Relaxed structures from a DFT study of atomic H adsorbed on Si-terminated tetragonal WSi2(112) precovered with 6.4 Br per nm²

They can include metastable forms and reference structures, such as a clean host or a free molecule. Learned potentials proposed many of the starting structures, and made any amorphous part.

A slab (Br8HSi60W24), relaxed in rev-vdW-DF2 with the first 48 atoms held:
93
Lattice="12.8777 0 0 -3.2607 9.6582 0 0 0 25" pbc="T T F"
Si 3.079 3.092 6
Si 9.518 3.092 6
Si -0.154 6.311 6
Si 6.285 6.311 6
Si 3.051 9.531 6
Si 9.49 9.531 6
Si 5.51 2.3 6.67
Si 11.949 2.3 6.67
Si 2.276 5.519 6.67
Si 8.715 5.519 6.67
Si -0.957 8.739 6.67
Si 5.482 8.739 6.67
W 1.479 1.485 7.322
W 7.918 1.485 7.322
W 4.685 4.705 7.322
W 11.124 4.705 7.322
W 1.451 7.924 7.322
W 7.89 7.924 7.322
Si 3.887 0.671 7.973
Si 10.326 0.671 7.973
Si 0.654 3.89 7.973
Si 7.093 3.89 7.973
Si 3.86 7.109 7.973
Si 10.299 7.109 7.973
Si 3.085 3.098 8.643
Si 9.524 3.098 8.643
Si -0.148 6.317 8.643
Si 6.29 6.317 8.643
Si 3.057 9.537 8.643
Si 9.496 9.537 8.643
W 5.493 2.283 9.294
W 11.932 2.283 9.294
W 2.26 5.503 9.294
W 8.699 5.503 9.294
W -0.973 8.722 9.294
W 5.465 8.722 9.294
Si 1.462 1.468 9.946
Si 7.901 1.468 9.946
Si 4.668 4.688 9.946
Si 11.107 4.688 9.946
Si 1.435 7.907 9.946
Si 7.874 7.907 9.946
Si 3.893 0.676 10.616
Si 10.332 0.676 10.616
Si 0.66 3.896 10.616
Si 7.099 3.896 10.616
Si 3.866 7.115 10.616
Si 10.304 7.115 10.616
W 3.034 9.539 11.25
W 3.086 3.073 11.284
W 9.513 3.081 11.269
W -0.15 6.315 11.262
W 6.283 6.305 11.301
W 9.494 9.532 11.259
Si 5.439 2.347 11.9
Si 11.962 2.28 11.874
Si 2.287 5.505 11.89
Si 8.706 5.511 11.878
Si -0.962 8.737 11.876
Si 5.445 8.711 12.074
Si 8.068 1.406 12.591
Si 1.441 7.936 12.607
Si 1.466 1.45 12.745
Si 11.119 4.682 12.736
Si 7.899 7.941 12.716
Si 4.706 4.694 12.839
W 0.649 3.905 13.116
W 10.324 7.106 13.117
W 10.437 0.724 13.199
W 7.162 3.922 13.216
W 3.797 7.13 13.202
W 3.897 0.607 13.26
Si 9.578 3.062 13.846
Si 9.532 9.466 13.847
Si 2.963 3.309 13.86
Si 6.459 6.241 13.863
Si -0.17 6.254 13.852
Si 6.234 1.577 14.014
Si -0.767 2.326 14.489
Si 9.091 5.384 14.488
Si 2.196 5.636 14.544
Si -0.915 8.582 14.494
Si 2.662 8.992 14.513
Si 5.122 7.539 15.241
Br 3.361 1.86 15.649
Br 6.311 9.559 15.625
Br 6.615 3.147 15.799
H 5.093 7.055 16.649
Br -1.159 8.463 16.748
Br -0.771 2.288 16.754
Br 2.157 5.305 16.792
Br 9.057 5.469 16.75
Br 2.524 9.016 16.809

A slab (Br8HSi60W24), relaxed in rev-vdW-DF2 with the first 48 atoms held:
93
Lattice="12.8777 0 0 -3.2607 9.6582 0 0 0 25" pbc="T T F"
Si 3.079 3.092 6
Si 9.518 3.092 6
Si -0.154 6.311 6
Si 6.285 6.311 6
Si 3.051 9.531 6
Si 9.49 9.531 6
Si 5.51 2.3 6.67
Si 11.949 2.3 6.67
Si 2.276 5.519 6.67
Si 8.715 5.519 6.67
Si -0.957 8.739 6.67
Si 5.482 8.739 6.67
W 1.479 1.485 7.322
W 7.918 1.485 7.322
W 4.685 4.705 7.322
W 11.124 4.705 7.322
W 1.451 7.924 7.322
W 7.89 7.924 7.322
Si 3.887 0.671 7.973
Si 10.326 0.671 7.973
Si 0.654 3.89 7.973
Si 7.093 3.89 7.973
Si 3.86 7.109 7.973
Si 10.299 7.109 7.973
Si 3.085 3.098 8.643
Si 9.524 3.098 8.643
Si -0.148 6.317 8.643
Si 6.29 6.317 8.643
Si 3.057 9.537 8.643
Si 9.496 9.537 8.643
W 5.493 2.283 9.294
W 11.932 2.283 9.294
W 2.26 5.503 9.294
W 8.699 5.503 9.294
W -0.973 8.722 9.294
W 5.465 8.722 9.294
Si 1.462 1.468 9.946
Si 7.901 1.468 9.946
Si 4.668 4.688 9.946
Si 11.107 4.688 9.946
Si 1.435 7.907 9.946
Si 7.874 7.907 9.946
Si 3.893 0.676 10.616
Si 10.332 0.676 10.616
Si 0.66 3.896 10.616
Si 7.099 3.896 10.616
Si 3.866 7.115 10.616
Si 10.304 7.115 10.616
W 6.257 6.315 11.245
W 9.494 9.524 11.239
W 3.083 3.084 11.288
W 9.527 3.113 11.319
W -0.145 6.316 11.251
W 3.044 9.514 11.259
Si 11.94 2.299 11.892
Si 2.294 5.513 11.878
Si 8.708 5.513 11.909
Si -0.976 8.737 11.88
Si 5.482 8.736 11.898
Si 5.486 2.3 12.052
Si 11.131 4.724 12.647
Si 7.855 1.474 12.695
Si 1.443 1.448 12.783
Si 4.704 4.689 12.752
Si 1.412 7.893 12.751
Si 7.822 7.907 12.78
W 0.668 3.908 13.128
W 10.315 7.145 13.13
W 3.885 0.637 13.206
W 10.366 0.711 13.151
W 7.175 3.962 13.197
W 3.862 7.14 13.24
Si -0.253 6.236 13.844
Si 6.197 6.342 13.833
Si 9.453 9.439 13.842
Si 3.004 9.542 13.846
Si 2.997 3.217 13.868
Si 9.376 2.908 14.001
Si -0.575 2.125 14.506
Si 2.115 5.725 14.496
Si 8.528 5.954 14.528
Si -0.855 8.663 14.516
Si 5.312 9.183 14.534
H 3.616 7.037 14.968
Si 4.439 1.882 15.234
Br 6.372 3.19 15.629
Br 10.174 3.837 16.011
Br -0.086 1.643 16.687
Br 2.069 5.558 16.744
Br 8.01 6.514 16.692
Br -0.951 8.249 16.738
Br 5.161 9.18 16.791
Br 3.8 1.834 17.363

A slab (Br8HSi60W24), relaxed in rev-vdW-DF2 with the first 48 atoms held:
93
Lattice="12.8777 0 0 -3.2607 9.6582 0 0 0 25" pbc="T T F"
Si 3.079 3.092 6
Si 9.518 3.092 6
Si -0.154 6.311 6
Si 6.285 6.311 6
Si 3.051 9.531 6
Si 9.49 9.531 6
Si 5.51 2.3 6.67
Si 11.949 2.3 6.67
Si 2.276 5.519 6.67
Si 8.715 5.519 6.67
Si -0.957 8.739 6.67
Si 5.482 8.739 6.67
W 1.479 1.485 7.322
W 7.918 1.485 7.322
W 4.685 4.705 7.322
W 11.124 4.705 7.322
W 1.451 7.924 7.322
W 7.89 7.924 7.322
Si 3.887 0.671 7.973
Si 10.326 0.671 7.973
Si 0.654 3.89 7.973
Si 7.093 3.89 7.973
Si 3.86 7.109 7.973
Si 10.299 7.109 7.973
Si 3.085 3.098 8.643
Si 9.524 3.098 8.643
Si -0.148 6.317 8.643
Si 6.29 6.317 8.643
Si 3.057 9.537 8.643
Si 9.496 9.537 8.643
W 5.493 2.283 9.294
W 11.932 2.283 9.294
W 2.26 5.503 9.294
W 8.699 5.503 9.294
W -0.973 8.722 9.294
W 5.465 8.722 9.294
Si 1.462 1.468 9.946
Si 7.901 1.468 9.946
Si 4.668 4.688 9.946
Si 11.107 4.688 9.946
Si 1.435 7.907 9.946
Si 7.874 7.907 9.946
Si 3.893 0.676 10.616
Si 10.332 0.676 10.616
Si 0.66 3.896 10.616
Si 7.099 3.896 10.616
Si 3.866 7.115 10.616
Si 10.304 7.115 10.616
W 3.089 3.082 11.298
W 9.513 3.095 11.271
W -0.146 6.313 11.271
W 6.267 6.318 11.265
W 3.052 9.512 11.259
W 9.479 9.543 11.289
Si 2.304 5.507 11.874
Si 8.696 5.523 11.886
Si 5.49 8.741 11.882
Si -0.972 8.751 11.884
Si 5.5 2.296 12.047
Si 11.941 2.281 11.982
Si 11.076 4.733 12.585
Si 7.878 1.481 12.728
Si 4.722 4.689 12.74
Si 1.442 7.911 12.7
Si 1.473 1.534 12.806
Si 7.842 7.902 12.8
W 0.665 3.962 13.141
W 10.323 7.111 13.126
W 3.902 0.637 13.197
W 10.286 0.672 13.16
W 7.194 3.953 13.202
W 3.874 7.129 13.23
Si -0.221 6.3 13.848
Si -3.154 9.407 13.823
Si 2.969 9.548 13.844
Si 9.521 3.038 13.872
Si 2.986 3.264 13.881
Si 6.224 6.335 13.856
Si 2.123 5.767 14.492
Si 8.596 5.835 14.502
Si -0.775 8.641 14.539
Si 5.217 9.102 14.49
Si -1.152 3.509 14.73
H 3.624 7.018 14.953
Si 4.398 1.937 15.218
Br 11.651 0.523 15.563
Br 6.393 3.139 15.629
Br 2.089 5.663 16.747
Br 8.338 6.025 16.755
Br -1.038 8.35 16.771
Br 5.189 9.05 16.76
Br 11.479 3.958 16.924
Br 3.67 1.943 17.328

A slab (Br8HSi60W24), relaxed in rev-vdW-DF2 with the first 48 atoms held:
93
Lattice="12.8777 0 0 -3.2607 9.6582 0 0 0 25" pbc="T T F"
Si 3.079 3.092 6
Si 9.518 3.092 6
Si -0.154 6.311 6
Si 6.285 6.311 6
Si 3.051 9.531 6
Si 9.49 9.531 6
Si 5.51 2.3 6.67
Si 11.949 2.3 6.67
Si 2.276 5.519 6.67
Si 8.715 5.519 6.67
Si -0.957 8.739 6.67
Si 5.482 8.739 6.67
W 1.479 1.485 7.322
W 7.918 1.485 7.322
W 4.685 4.705 7.322
W 11.124 4.705 7.322
W 1.451 7.924 7.322
W 7.89 7.924 7.322
Si 3.887 0.671 7.973
Si 10.326 0.671 7.973
Si 0.654 3.89 7.973
Si 7.093 3.89 7.973
Si 3.86 7.109 7.973
Si 10.299 7.109 7.973
Si 3.085 3.098 8.643
Si 9.524 3.098 8.643
Si -0.148 6.317 8.643
Si 6.29 6.317 8.643
Si 3.057 9.537 8.643
Si 9.496 9.537 8.643
W 5.493 2.283 9.294
W 11.932 2.283 9.294
W 2.26 5.503 9.294
W 8.699 5.503 9.294
W -0.973 8.722 9.294
W 5.465 8.722 9.294
Si 1.462 1.468 9.946
Si 7.901 1.468 9.946
Si 4.668 4.688 9.946
Si 11.107 4.688 9.946
Si 1.435 7.907 9.946
Si 7.874 7.907 9.946
Si 3.893 0.676 10.616
Si 10.332 0.676 10.616
Si 0.66 3.896 10.616
Si 7.099 3.896 10.616
Si 3.866 7.115 10.616
Si 10.304 7.115 10.616
W 3.092 3.086 11.284
W 9.51 3.082 11.274
W -0.153 6.33 11.259
W 6.266 6.309 11.259
W 3.055 9.514 11.256
W 9.477 9.543 11.264
Si 11.94 2.285 11.873
Si 2.276 5.518 11.886
Si 8.693 5.552 11.877
Si -0.972 8.741 11.886
Si 5.525 8.671 11.898
Si 5.465 2.259 12.095
Si 7.847 1.606 12.582
Si 1.448 7.928 12.608
Si 4.699 4.7 12.697
Si 11.1 4.708 12.746
Si 1.459 1.493 12.768
Si 7.849 7.923 12.864
W 0.632 3.911 13.099
W 10.316 7.132 13.127
W 3.875 0.622 13.236
W 10.392 0.727 13.23
W 7.159 3.965 13.181
W 3.805 7.117 13.257
Si 9.528 3.124 13.844
Si 2.951 3.304 13.837
Si -0.247 6.322 13.85
Si 9.476 9.527 13.836
Si 6.399 6.262 13.877
Si 4.725 9.447 14.025
Si 11.949 2.519 14.479
Si 8.868 5.565 14.498
Si 1.975 5.721 14.515
Si -1.088 8.866 14.536
Si 2.471 9.096 14.534
Si 4.333 2.01 15.21
Br 6.426 3.055 15.596
Br 4.923 6.495 15.716
Br 9.607 0.093 15.779
H 2.066 5.603 16.01
Br 12.028 2.508 16.742
Br 8.78 5.542 16.767
Br -1.389 8.58 16.765
Br 2.379 8.763 16.798
Br 3.489 2.217 17.268

A slab (Br8HSi60W24), relaxed in rev-vdW-DF2 with the first 48 atoms held:
93
Lattice="12.8777 0 0 -3.2607 9.6582 0 0 0 25" pbc="T T F"
Si 3.079 3.092 6
Si 9.518 3.092 6
Si -0.154 6.311 6
Si 6.285 6.311 6
Si 3.051 9.531 6
Si 9.49 9.531 6
Si 5.51 2.3 6.67
Si 11.949 2.3 6.67
Si 2.276 5.519 6.67
Si 8.715 5.519 6.67
Si -0.957 8.739 6.67
Si 5.482 8.739 6.67
W 1.479 1.485 7.322
W 7.918 1.485 7.322
W 4.685 4.705 7.322
W 11.124 4.705 7.322
W 1.451 7.924 7.322
W 7.89 7.924 7.322
Si 3.887 0.671 7.973
Si 10.326 0.671 7.973
Si 0.654 3.89 7.973
Si 7.093 3.89 7.973
Si 3.86 7.109 7.973
Si 10.299 7.109 7.973
Si 3.085 3.098 8.643
Si 9.524 3.098 8.643
Si -0.148 6.317 8.643
Si 6.29 6.317 8.643
Si 3.057 9.537 8.643
Si 9.496 9.537 8.643
W 5.493 2.283 9.294
W 11.932 2.283 9.294
W 2.26 5.503 9.294
W 8.699 5.503 9.294
W -0.973 8.722 9.294
W 5.465 8.722 9.294
Si 1.462 1.468 9.946
Si 7.901 1.468 9.946
Si 4.668 4.688 9.946
Si 11.107 4.688 9.946
Si 1.435 7.907 9.946
Si 7.874 7.907 9.946
Si 3.893 0.676 10.616
Si 10.332 0.676 10.616
Si 0.66 3.896 10.616
Si 7.099 3.896 10.616
Si 3.866 7.115 10.616
Si 10.304 7.115 10.616
W 3.085 3.077 11.275
W 9.512 3.074 11.28
W -0.142 6.32 11.265
W 6.288 6.309 11.268
W 3.043 9.539 11.259
W 9.485 9.538 11.268
Si 5.438 2.341 11.896
Si 11.962 2.291 11.87
Si 2.293 5.521 11.89
Si 8.702 5.506 11.879
Si -0.955 8.733 11.882
Si 5.443 8.74 11.912
Si 8.051 1.421 12.625
Si 1.462 7.939 12.632
Si 1.462 1.442 12.755
Si 4.673 4.679 12.823
Si 11.123 4.683 12.769
Si 7.894 7.884 12.77
W 0.663 3.911 13.117
W 10.317 7.112 13.119
W 10.394 0.694 13.237
W 7.151 3.942 13.224
W 3.872 7.145 13.18
W 3.899 0.609 13.273
Si 6.28 6.235 13.843
Si 9.579 3.066 13.864
Si 2.963 3.26 13.866
Si -0.147 6.252 13.86
Si 9.527 9.471 13.878
Si 6.202 1.577 14.032
Si -0.698 2.259 14.494
Si 9.035 5.433 14.491
Si 2.295 5.598 14.535
Si 5.86 8.49 14.507
Si -0.915 8.565 14.506
Si 2.718 8.96 14.555
H 10.011 0.511 14.938
Br 3.332 1.826 15.678
Br 6.591 3.137 15.796
Br -0.756 2.263 16.75
Br 9.013 5.479 16.748
Br 2.288 5.285 16.78
Br 6.033 8.308 16.753
Br -1.201 8.442 16.753
Br 2.446 8.969 16.805

A slab (Br8Si60W24), relaxed in rev-vdW-DF2 with the first 48 atoms held:
92
Lattice="12.8777 0 0 -3.2607 9.6582 0 0 0 25" pbc="T T F"
Si 3.079 3.092 6
Si 9.518 3.092 6
Si -0.154 6.311 6
Si 6.285 6.311 6
Si 3.051 9.531 6
Si 9.49 9.531 6
Si 5.51 2.3 6.67
Si 11.949 2.3 6.67
Si 2.276 5.519 6.67
Si 8.715 5.519 6.67
Si -0.957 8.739 6.67
Si 5.482 8.739 6.67
W 1.479 1.485 7.322
W 7.918 1.485 7.322
W 4.685 4.705 7.322
W 11.124 4.705 7.322
W 1.451 7.924 7.322
W 7.89 7.924 7.322
Si 3.887 0.671 7.973
Si 10.326 0.671 7.973
Si 0.654 3.89 7.973
Si 7.093 3.89 7.973
Si 3.86 7.109 7.973
Si 10.299 7.109 7.973
Si 3.085 3.098 8.643
Si 9.524 3.098 8.643
Si -0.148 6.317 8.643
Si 6.29 6.317 8.643
Si 3.057 9.537 8.643
Si 9.496 9.537 8.643
W 5.493 2.283 9.294
W 11.932 2.283 9.294
W 2.26 5.503 9.294
W 8.699 5.503 9.294
W -0.973 8.722 9.294
W 5.465 8.722 9.294
Si 1.462 1.468 9.946
Si 7.901 1.468 9.946
Si 4.668 4.688 9.946
Si 11.107 4.688 9.946
Si 1.435 7.907 9.946
Si 7.874 7.907 9.946
Si 3.893 0.676 10.616
Si 10.332 0.676 10.616
Si 0.66 3.896 10.616
Si 7.099 3.896 10.616
Si 3.866 7.115 10.616
Si 10.304 7.115 10.616
W 3.045 9.529 11.248
W 3.091 3.077 11.295
W 9.515 3.095 11.276
W -0.157 6.315 11.265
W 6.287 6.311 11.257
W 9.477 9.54 11.296
Si 2.3 5.51 11.869
Si 8.691 5.523 11.884
Si -0.969 8.751 11.887
Si 5.485 8.752 11.874
Si 5.507 2.288 12.048
Si 11.944 2.279 11.983
Si 11.083 4.732 12.577
Si 4.718 4.688 12.728
Si 1.444 7.903 12.691
Si 1.479 1.538 12.805
Si 7.87 1.467 12.761
Si 7.852 7.902 12.785
W 0.671 3.969 13.147
W 3.865 7.131 13.13
W 10.321 7.106 13.128
W 3.907 0.634 13.198
W 10.279 0.664 13.164
W 7.195 3.958 13.21
Si -0.207 6.298 13.845
Si -3.127 9.406 13.831
Si 2.984 9.501 13.845
Si 9.532 3.032 13.876
Si 2.99 3.262 13.883
Si 6.189 6.334 13.851
Si 2.179 5.785 14.488
Si 8.639 5.779 14.492
Si -0.75 8.623 14.546
Si 5.273 8.965 14.481
Si -1.143 3.534 14.742
Si 4.408 1.931 15.216
Br 11.655 0.531 15.55
Br 6.4 3.136 15.634
Br 2.219 5.774 16.744
Br 8.347 6.016 16.736
Br -1.022 8.337 16.777
Br 5.196 8.941 16.753
Br -1.343 3.998 16.934
Br 3.666 1.948 17.322
